Computed values

r2SCAN+U predicts that monoclinic Li2FeO3 (lithium iron oxide) (C2/m) has a largest atomic moment of 1.82 μB and a magnetisation of 0.48 T.